First-principles data

We ran PET-OMAD-S (machine-learned potential) on Au2AgCu2In2 in C2/m and found that its volume per atom is 17 Å³ per atom.